{"formula": "initially unpassivated palladium (111) surface with bromine adsorbed to an areal density of 3.8 atoms/nm²", "case": "0.79 nm² cell", "xc": "r²SCAN+rVV10", "remark": "its electronic state is in doubt; r2SCAN+rVV10's magnetism here may be an artefact", "N_broken (back bonds, per cell)": 0}
{"formula": "reaction Ta(NH3)Cp(CO)4* → TaCp(CO)4* + NH3* on N-terminated ε-TaN(10-11)", "xc": "rev-vdW-DF2", "remark": "this method puts whole depositions too far uphill", "reaction energy for separately adsorbed reactants and products [eV]": -1.09}
{"formula": "substitutional silicon (Si_Al) near the interface in an amorphous Al2O3-on-InGa3Zn2O8 stack, both layers amorphous", "case": "0.3 Å into the amorphous Al2O3 from interface 2, at a site bonded to 4 O, Fermi level at the VBM of amorphous InGa3Zn2O8, against Si and fcc Al", "xc": "DFT-r2SCAN", "remark": "one site in one model; not checked against measurements", "ΔEf, charge state +1 [eV]": -1.47}
{"formula": "GaAs (gallium(III) arsenide)", "case": "antisite As on the Ga sublattice neighboring a missing Ga atom, charge -2, spin 1/2, about Cs symmetry, nucleus: Ga with 4 As at 2.45 to 2.46 Å, 6.11 Å from the atom with the most spin, mean of 2 alike", "xc": "PBEsol on HSE06 geometries", "remark": "the isotropic part lacks core polarization", "⁶⁹Ga isotropic hyperfine coupling [MHz]": 68.5, "dipolar hyperfine coupling T(⁶⁹Ga) (A∥ = A_iso + 2T) [MHz]": 1.49}
{"formula": "α-quartz silicon dioxide", "sg": "P3_221", "case": "Re substitutional on Si, charge +1, spin 1, about C2 symmetry, nucleus: Re with 4 O at 1.82 to 1.83 Å, part of the defect and with the most spin", "xc": "PBEsol on HSE06 geometries", "remark": "transition-metal guests' couplings missed their lab check; the orbital term is left out, and may be large", "anisotropic ¹⁸⁷Re hyperfine constant b (A∥ = a + 2b) [MHz]": -31.8}
{"formula": "AlN (aluminum nitride)", "case": "Ni substitutional on Al, charge +1, spin 1, about C3v symmetry, nucleus: Al with 4 N at 1.88 to 1.90 Å, 3.14 Å from the atom with the most spin, mean of 6 alike", "xc": "DFT-HSE06", "remark": "may be spin-contaminated; the isotropic part lacks core polarization", "isotropic ²⁷Al HFCC [MHz]": 2.14, "axial part b of the aluminum-27 hyperfine interaction (A∥ = A_iso + 2b) [MHz]": 1.00}
{"formula": "gaseous CrO2(OH)(OtBu)", "case": "name: (tert-butoxo)(hydroxo)dioxochromium", "xc": "ωB97M-V without VV10//ωB97X-D3(BJ)", "remark": "not checked against measurements", "α_iso (static, electronic) [Å³]": 14.7}
{"formula": "clean diamond(001)-2×1", "case": "neutral As atom on C's site, 1.01 nm² cell", "xc": "rev-vdW-DF2//r²SCAN+rVV10", "remark": "r2SCAN+rVV10 missed its lab check; a carrier lies partly on the slab's underside; includes a rearrangement of the surface; its electronic state is in doubt; the reference's carrier lies at the surface, so it depends on that one's depth", "segregation energy to the first (top) atomic layer from the 9th (negative = energetically favored) [eV]": -8.62, "ΔE_seg (L9 → L3, sub-dimer-row site), <0 favourable [eV]": -1.26}
{"formula": "clean m-HfO2(-111)", "case": "ligand transfer O* + COCl2 → O-COCl* + Cl*, which hands Cl to a top Hf atom (originally bonded to 6 O), 1.31 nm² cell", "xc": "r²SCAN+rVV10", "d_Cl-Hf (new bond, product) [Å]": 2.43, "d_C-O (new bond, product) [Å]": 1.28}
{"formula": "reactant complex (RC) of the protolysis InCl2F(g) + HCl(g) → InCl3(g) + HF(g)", "case": "singlet", "xc": "ωB97X-D3(BJ)", "ΔS with respect to the free reactants at 298 K and 1 bar [J/(mol K)]": -127.1, "Hirshfeld charge of the first reactant fragment [e]": -0.17}
{"formula": "gas-phase protolysis WH2Cp2 + CH3SH → WH(CH3S)Cp2 + H2", "xc": "transition-state theory with Eckart tunneling on r²SCAN-D4//ωB97X-D3(BJ)", "remark": "the same calculation in ωB97M-V missed its lab check on rates", "log10 rate constant (cm3 molecule-1 s-1, 100 °C, high-P limit)": -40.9, "log10 rate constant (cm3 molecule-1 s-1, 200 °C, high-P limit)": -35.2, "log10 rate constant (cm3 molecule-1 s-1, 300 °C, high-P limit)": -31.5, "log10 rate constant (cm3 molecule-1 s-1, 400 °C, high-P limit)": -28.8}
{"formula": "N2H4* dissociation into NH2NH* + H* on the Ru(10-15) surface at an acac coverage of 1.8 nm⁻²", "case": "1.69 nm² cell, acac: acetylacetonate", "xc": "harmonic transition-state theory on RPBE//rev-vdW-DF2", "log₁₀ of the forward rate constant kf (s⁻¹) at 200 °C": 3.9, "log₁₀ of the forward rate constant kf (s⁻¹) at 300 °C": 5.5, "log₁₀ of the forward rate constant kf (s⁻¹) at 400 °C": 6.7, "log10 kb (s⁻¹ per site, unit coverages) at 300 °C": 4.1}